compound & space group & case & functional & remark & theoretical band gap [eV] & lab value \\
\hline
ordered Ga0.2Al0.8As & No. 119 & - & r2SCAN0 & - & 2.87 & - \\
Mn4HgSTe4 & No. 160 & - & hybrid DFT (HSE06) & not the ground state & 0.93 & - \\
NbVCN & No. 187 & - & DFT (r2SCAN) & - & 0.00 & - \\
BaLaAuTe3 & No. 63 & - & DFT (r2SCAN) & - & 1.17 & - \\
Na3MoO3F3 & No. 146 & ε_biax = -3% in the (0001) plane & DFT (r2SCAN) & - & 4.46 & - \\
TiV3O6 & No. 146 & - & r2SCAN+rVV10 & doubtful: the gap is so narrow that the bands may be crossed or inverted & 0.09 & - \\
bixbyite In2O3 & Ia-3 & - & DD-r2SCANH & - & 3.51 & band gap 2.75 eV (bixbyite, indirect) \\
hexagonal CrSi2 & - & ε_biax = -3% in the (0001) plane & DFT (r2SCAN) & - & 0.68 & unstrained CrSi2 (P6222): band gap 0.3 eV (approximate) \\